DFT results

Crystal & Symmetry & Case & Functional & Remark & Result \\
\hline
GeSi2C3 & P3m1 & - & r²SCAN & - & lattice constant a 3.128 Å; lattice parameter c 15.37 Å; crystallographic density Dx 4.204 g/cm³; mean NN distance 1.902 Å \\
Hg4ZnSTe4 & Cm & - & r²SCAN & - & atomic volume 31.9 Å3/atom \\
rhombohedral Mg₂Zn₃Se₅ & R3m & - & r²SCAN & - & atomic volume 24.1 Å3/atom \\
monoclinic In₄Se₃S₂ & C2/m & - & MACE-MPA-0 (machine-learned potential) & - & frequency of the lowest Γ-point optical mode (negative values denote imaginary frequencies) 52.09 cm-1 \\
trigonal LaIn₂Ge₂ & P-3m1 & - & LDA & - & atomic volume 24.8 Å3/atom \\
tetragonal In₂Al₂P₃As & P-4m2 & under uniaxial strain of +1.5% in the [110] direction & PBEsol & without LO-TO splitting & highest Γ-point phonon frequency 408 cm-1 \\
trigonal MnNi₃Ga₂ & P-3m1 & +0.75% (0001) biaxial strain & LDA & - & DOS near EF (about ±0.2 eV) 0.609 states/eV per atom; spin polarization near EF -26.52 %; largest single-site spin moment (m_max) 3.365 Bohr magnetons \\
IrNi2MgB & P4/mmm & - & HSE06 & - & calculated electronic band gap 0.00 eV \\
orthorhombic ZrRhPtAu & Pmmm & - & PBEsol & - & frequency of the lowest Γ-point optical mode (negative values denote imaginary frequencies) 105.6 cm-1 \\
tetragonal GaAl₆BN₈ & P-4m2 & - & PET-OMat-S (machine-learned potential) & - & bulk modulus B0 200 GPa \\
MnPd5 & Cmmm & - & MACE-MPA-0 (machine-learned potential) & - & atomic volume 15.4 Å3/atom \\
orthorhombic Tl₂O₂ClI & Pmm2 & +3.6% (001) biaxial strain, out-of-plane dimension fixed & rVV10 & - & DOS near EF (about ±0.2 eV) 0.205 states/eV per atom; energy relative to the unstrained structure 21.19 meV per atom; mean in-plane normal stress in the tension-positive convention 3.577 GPa \\